DFT results

[PBEsol on HSE06 geometries] wurtzite aluminum nitride, Ru dopant on an Al site, charge -1, spin 1, about C3v symmetry, nucleus: Al with 4 N at 1.85 to 1.92 Å, 2.92 Å from the atom with the most spin, mean of 3 alike (remark: the ground state is unsure; the sign means little, as η is near 1): e²qQ/h of ²⁷Al = -1.98 MHz